We ran transition-state theory on r2SCAN+rVV10 on one adsorbed iridium atom at a step with a triangular microfacet (B type) on the (111) surface of gold (remark: this method missed its lab check on barriers; the adatom is metastable, as it's lower once it enters or rearranges the surface; functionals disagree on its spin) and found that its single-path rate of adatom descent at the step via the hopping mechanism at 25 °C is 940 s⁻¹, its single-path rate of adatom descent at the step via the hopping mechanism at 100 °C is 70000 s⁻¹, its single-path rate of adatom descent at the step via the hopping mechanism at 250 °C is 9.6e+06 s⁻¹ and its single-path rate of adatom descent at the step via the hopping mechanism at 400 °C is 1.5e+08 s⁻¹.
We ran transition-state theory on r2SCAN+rVV10 with RPBE's prefactor on a single zirconium adatom at an A-type step, with its square microfacet, on Co(0001) (remark: this method missed its lab check on barriers) and found that its single-path rate of adatom descent at the step via the hopping mechanism at 25 °C is 5.5e-12 s⁻¹, its single-path rate of adatom descent at the step via the hopping mechanism at 100 °C is 2.8e-07 s⁻¹, its single-path rate of adatom descent at the step via the hopping mechanism at 250 °C is 0.063 s⁻¹ and its single-path rate of adatom descent at the step via the hopping mechanism at 400 °C is 58 s⁻¹.
When a single bismuth adatom at an A-type step, with its square microfacet, on Hf(0001) is calculated with transition-state theory on PBEsol (remark: the same calculation in r2SCAN+rVV10 missed its lab check on barriers), the single-path rate of adatom descent at the step via the hopping mechanism at 25 °C is 0.20 s⁻¹, the single-path rate of adatom descent at the step via the hopping mechanism at 100 °C is 71 s⁻¹, the single-path rate of adatom descent at the step via the hopping mechanism at 250 °C is 57000 s⁻¹ and the single-path rate of adatom descent at the step via the hopping mechanism at 400 °C is 2.3e+06 s⁻¹.
When a lone Re adatom at a B-type step edge on the Re(0001) surface is calculated with transition-state theory on r2SCAN+rVV10 (remark: this method missed its lab check on barriers), the single-path rate of adatom descent at the step via the hopping mechanism at 25 °C is 1.2e-10 s⁻¹, the single-path rate of adatom descent at the step via the hopping mechanism at 100 °C is 3.7e-06 s⁻¹, the single-path rate of adatom descent at the step via the hopping mechanism at 250 °C is 0.52 s⁻¹ and the single-path rate of adatom descent at the step via the hopping mechanism at 400 °C is 370 s⁻¹.
We ran transition-state theory on RPBE with PBEsol's prefactor on a single Sb adatom at a B step (with a triangular microfacet) of Rh(111) (remark: the same calculation in r2SCAN+rVV10 missed its lab check on barriers) and found that its single-path rate of adatom descent at the step via the hopping mechanism at 25 °C is 63 s⁻¹, its single-path rate of adatom descent at the step via the hopping mechanism at 100 °C is 8000 s⁻¹, its single-path rate of adatom descent at the step via the hopping mechanism at 250 °C is 2e+06 s⁻¹ and its single-path rate of adatom descent at the step via the hopping mechanism at 400 °C is 4.3e+07 s⁻¹.
When a single Zr adatom at an A step (with a square microfacet) of Ag(111) is calculated with transition-state theory on r2SCAN+rVV10 (remark: this method missed its lab check on barriers; the adatom is metastable, as it's lower once it enters or rearranges the surface; functionals disagree on its spin), the single-path rate of adatom descent at the step via the hopping mechanism at 25 °C is 0.45 s⁻¹, the single-path rate of adatom descent at the step via the hopping mechanism at 100 °C is 150 s⁻¹, the single-path rate of adatom descent at the step via the hopping mechanism at 250 °C is 120000 s⁻¹ and the single-path rate of adatom descent at the step via the hopping mechanism at 400 °C is 4.7e+06 s⁻¹.
When a single Ta adatom at a close-packed step of Ir(100) is calculated with transition-state theory on r2SCAN+rVV10 (remark: this method missed its lab check on barriers), the single-path rate of adatom descent at the step via the hopping mechanism at 25 °C is 5.9e-27 s⁻¹, the single-path rate of adatom descent at the step via the hopping mechanism at 100 °C is 3.5e-19 s⁻¹, the single-path rate of adatom descent at the step via the hopping mechanism at 250 °C is 2.5e-10 s⁻¹ and the single-path rate of adatom descent at the step via the hopping mechanism at 400 °C is 2e-05 s⁻¹.
When a single Al adatom at a B-type step on Al(111) with Ta in every other edge site is calculated with transition-state theory on r2SCAN+rVV10 (remark: this method missed its lab check on barriers; the added element's arrangement is assumed), the single-path rate of adatom descent at the step via the hopping mechanism at 25 °C is 3e+08 s⁻¹, the single-path rate of adatom descent at the step via the hopping mechanism at 100 °C is 1.8e+09 s⁻¹, the single-path rate of adatom descent at the step via the hopping mechanism at 250 °C is 1.5e+10 s⁻¹ and the single-path rate of adatom descent at the step via the hopping mechanism at 400 °C is 4.7e+10 s⁻¹.